low quartz (silica), pair made of S on the O site and C on the Si site, charge +1, spin 1/2, about C1 symmetry, nucleus: S with 1 Si at 2.09 Å, part of the defect and with the most spin | r2SCAN on HSE06 geometries | ³³S nuclear quadrupole coupling constant: -42.4 MHz | Voronoi atomic spin population ρ: 0.866 electrons
clean NiO(100), ligand transfer O* + CCl4 → O-CCl3* + Cl*, which hands Cl to a top Ni atom (originally bonded to 5 O), 1.38 nm² cell | r2SCAN+rVV10 | zero-point correction to the adsorption energy before reaction: 0.02 eV